Calculated properties

HSE06 on r2SCAN geometries run on amorphous In-Ga oxide (In:Ga = 1:1), O atom (of a hydroxyl; neighbours In at 2.18 Å (which has 5 O), In at 2.18 Å (6 O), In at 2.39 Å (6 O); H at 0.976 Å; 0.98 Å from the defect) at interstitial H (charge +1; as a hydroxyl; nearest metals In at 2.5 Å, In at 2.6 Å, In at 2.7 Å, Ga at 2.8 Å and Ga at 2.8 Å) (remark: such values missed their lab check; a learned potential made the glass; includes a lasting rearrangement of the glass) finished: electric quadrupole coupling constant C_Q of the O-17 nucleus = -5.23 MHz, EFG asymmetry parameter η = 0.58
ωB97M-V/SMD//B3LYP-D4 with no outer waters run on displacement of 2 H₂O from aqueous [Ir(H₂O)₆]³⁺ by one C₂H₄NO₂⁻ anion to form [Ir(C₂H₄NO₂)(H₂O)₄]²⁺, ligand, in any protonation state: glycinate (remark: this method missed its lab check; the method's mean absolute error on like measurements is 9.3 log units) finished: decadic logarithm of the complexation constant at 25 °C = 30.5, standard reaction free energy ΔG° at 25 °C = -174.2 kJ mol⁻¹
r2SCAN run on calcia (CaO) in Fm3̄m, #225, in shear on (001) along [110], other stresses relaxed finished: elastic strain energy per atom at a shear strain of 1.4% = 0.7 meV per atom, elastic strain energy per atom at a shear strain of 3.5% = 4.2 meV per atom, elastic strain energy per atom at a shear strain of 7% = 16.6 meV per atom, elastic strain energy per atom at a shear strain of 10.5% = 36.8 meV per atom, elastic strain energy per atom at a shear strain of 14% = 64.2 meV per atom, elastic strain energy per atom at a shear strain of 17.5% = 97.8 meV per atom
DD-PBE0 on HSE06 geometries run on 4H-carborundum, Sc–P complex (Sc_Si–P_Si), 4H polytype, charge +1, spin 1/2, on the quasi-cubic site of Si and the quasi-cubic site of Si, about C1 symmetry, nucleus: Si with 4 C at 1.86 to 1.90 Å, 1.88 Å from the atom with the most spin finished: net unpaired spin inside the atomic Voronoi polyhedron = 0.006 electrons
r2SCAN+rVV10 run on bare GaAs(110) slab, etch step HCl(g) → Cl (on 1 Ga) + H (on 1 As) (HCl splitting its H-Cl bond, starting over Ga and As), 1.35 nm² cell (remark: for a side route, as the step probably has no barrier; charges from the smooth valence density) finished: q_Bader(TS) summed over the atoms from the gas = -0.30 e
ωB97M-V//r2SCAN+rVV10 run on TiO₂ (rutile, P4₂/mnm, clean (110) surface), etch step *OH + *OH → *O + H2O(g) (H2O forming from OH and a neighbouring OH; once the site has reacted with 2 HCl), 1.15 nm² cell (remark: not checked against measurements; sensitive to the slab's thickness; the initial surface may have a lower form) finished: ΔE to the separated products = 2.34 eV, E_rxn to the adsorbed product state = 0.59 eV
PBEsol run on Nb₇B₄C₄ in Immm, #71, r2SCAN structure, axes a < b < c finished: average Fermi velocity = 5.62 ×10⁵ m/s
r2SCAN on r2SCAN+rVV10 geometries run on hydroxylated monoclinic HfO2(-111), with 2.3 terminal OH and 2.3 bridging OH per nm², Cl atom (bonded to Ga) of intact adsorbed GaCl3, coverage 0.76 per nm² finished: ground-state q_Bader(Cl) = -0.59 e, QTAIM charge of Cl in the presence of the core hole, including the hole's charge = 0.13 e, adsorbate Bader electron gain in the core-hole state (overstates charge transfer) = 0.16
RPBE on r2SCAN geometries run on hafnium diboride (HfB₂) in P6/mmm, #191, Be diffusion via vacancies, on Hf's site, paired with a vacancy of Hf (remark: not checked against measurements; activation energies built on it missed their lab check) finished: activation energy for migration within the (001) plane = 4.66 eV, peak energy of the highest impurity–vacancy exchange step, measured from the most strongly bound impurity–vacancy pair = 4.66 eV
harmonic transition-state theory on RPBE//rev-vdW-DF2 run on the reaction MoCp2* → Mo(Cp)* + (Cp)* on Mo/Si-terminated tetragonal MoSi2(110) finished: 200 °C forward rate constant, log10(k/s⁻¹) = 5.1, 300 °C forward rate constant, log10(k/s⁻¹) = 6.6, 400 °C forward rate constant, log10(k/s⁻¹) = 7.6, log10 of the site-normalized backward rate constant in s⁻¹ at unit coverages, 300 °C = 7.4
binary-encounter-Bethe (BEB) theory on G0W0 levels//ωB97X-D3(BJ) run on gaseous InH2Et, name: ethyldihydridoindium (remark: this method missed its lab check) finished: peak value of the total electron ionisation cross-section Q_ion = 11.6 Å²
r2SCAN+rVV10 run on Al(111)/w-Al₀.₆₇Sc₀.₃₃N(0001)/Al(111) capacitor in short circuit, 8 cation planes thick, ordered alloy with zigzag chains of the rarer cation, fcc Al strained to fit the film, abrupt single-domain model, polarized from bottom to top, with one N vacancy in the layer of cation plane 5 from the bottom, one per 55 Å², neutral cell, planes counted from the interface that the polarization points away from (remark: not checked against measurements; an electrode reconstructed) finished: mean cation Bader charge q_Bader in cation plane 7 = 2.22 e, mean cation Bader charge q_Bader in cation plane 8 = 2.02 e
optB88-vdW//rev-vdW-DF2 run on H-transfer step from adsorbed CH₃N(CH₂)CHCH(O)N(CH₃)CH₃ to the Co(0001) surface, CH₃N(CH₂)CHCH(O)N(CH₃)CH₃* → CH₃N(CH)CHCH(O)N(CH₃)CH₃* + H* (remark: the same calculation in rev-vdW-DF2 missed its lab check) finished: reaction barrier measured from the adsorbed reactant = 0.44 eV
RPBE on rescaled PBEsol geometries run on platinum (Pt) in Fm3̄m, #225, unsupported 0.68-nm-thick nanosheet with (111) faces, made, 3 atomic layers, with 7.5 H atoms/nm² adsorbed in an ordered layer on the top face, 300 K, current along [10-1] (remark: not checked against measurements) finished: ballistic conductance divided by width (Gb/W) = 12.6 G₀/nm, area-specific ballistic conductance G_bal/A = 1.41 ×10¹⁵ S/m², ballistic G/A as a fraction of the bulk value = 0.703, fraction of bulk conductivity at the same constant scattering time = 0.528, fraction of the adsorbate-free film's ballistic conductance along the same lattice direction = 0.781
HSE06 run on nitrogen vacancy (V_N) in the vicinity of the Al₂O₃/Al₀.₂₅Ga₀.₇₅N(0001) interface, 6.1 Å into the Al0.25Ga0.75N from interface 2, the N face, (000-1), of Al0.25Ga0.75N against Al2O3, at a site bonded to 4 Ga, Fermi level at the VBM of Al0.25Ga0.75N, against N2 molecules (remark: one site in one model; not checked against measurements) finished: formation energy of the defect with charge q = +2 = -0.24 eV, formation energy of the defect with charge q = +1 = 0.74 eV, formation energy of the defect with charge q = 0 = 4.14 eV, formation energy of the defect with charge q = -1 = 7.49 eV
r2SCAN run on O interstitial near the SiO₂/4H-SiC(112̄0) interface, 0.8 Å into the amorphous SiO2 from interface 1, bonded to 2 Si at charge +1, bonded to 2 Si at charge -2 (remark: one site in one model; one charge is only metastable; its rebonding leaves an atom further out short of a bond; the defect moves or rebonds away from this site; its depth differs with its charge; the same calculation in HSE06 missed its lab check) finished: Fermi level above the 4H-SiC VBM at which charge states 0 and -1 have equal formation energy = -0.01 eV
rev-vdW-DF2 run on clean Ag(111) single-crystal surface, ordered monolayer of the phosphonic acid C11H25O3P (R-PO(OH)2 → RPO3H* + ½ H2, R = undecyl), 4.63 molecules per nm², 1 per cell (remark: this kind of calculation missed its lab check) finished: d_SAM (top uncoated-surface atom to top adsorbate atom, excl. H) = 14.5 Å
ωB97M-V//ωB97X-D3(BJ) run on gas-phase dissociative electron attachment e⁻ + Co(EtCp)(OH) → Co(EtCp)⁻ + OH (remark: not checked against measurements) finished: 0 K thermochemical threshold energy = 3.58 eV
HSE06 run on baddeleyite (zirconium oxide), Si–La complex (Si_Zr–La_Zr), charge 0, spin 1/2, about C1 symmetry, nucleus: Si with 4 O at 1.63 to 1.69 Å, part of the defect, 3.07 Å from the atom with the most spin (remark: a lower, rearranged state exists; the isotropic part lacks core polarization) finished: ²⁹Si HFC Axx (principal value of smallest magnitude) = 8.86 MHz, median-magnitude eigenvalue of A(²⁹Si) = 9.74 MHz, ²⁹Si A-tensor eigenvalue of greatest magnitude = 10.4 MHz
r2SCAN run on magnesium aluminum oxide spinel, Ce dopant on a Mg site finished: Bader charge of the Ce atom in charge state +2 = 2.39 e, Bader charge of the Ce atom in charge state +1 = 2.08 e, Bader charge of the Ce atom in charge state 0 = 1.70 e
ωB97X-D3(BJ) run on the gas-phase ligand exchange RuCl4 + SiH2I2 → RuCl3I + SiH2ClI finished: interatomic distance R(Si-Cl) of the newly created bond in the second product = 2.04 Å, Mayer bond order (MBO) of the newly formed Si–Cl bond in the second product = 1.18, Hirshfeld charge of the silicon atom in the second product = 0.30 e
PBEsol on r2SCAN geometries run on niobium disilicide (NbSi₂) in P6₂22, #180, Ga diffusion via vacancies, on Si's site, paired with a vacancy of Si (remark: not checked against measurements) finished: solute–vacancy binding energy (positive = attractive) = 0.04 eV
RPBE//rev-vdW-DF2 run on reaction Rh(MeCp)(chd)* → Rh(MeCp)* + chd* on Rh(111) precovered with 5.7 NH per nm², 1.57 nm² cell, chd: 1,3-cyclohexadiene (remark: DFT didn't follow the whole path; it binds differently on the clean surface; the clean surface's value is doubtful) finished: change in transition-state energy from the clean surface, with both energies relative to the gas = 0.23 eV
r2SCAN+rVV10 run on (0001) surface of β-Si₃N₄ terminated by NH₂ (6.0 nm⁻²) and NH (6.0 nm⁻²), etch step (*N)2SiF2 + SF4(g) → (*N)SiF3 + *N(SF3) (SF4 breaking the Si-N back bond; once the site has reacted with 1 HF; the site also has a dative bond to *NH2), 1.50 nm² cell finished: change in perpendicular dipole moment per cell from the starting surface to the end of the step (positive towards the vacuum, any evolved gas removed) = -0.65 e Å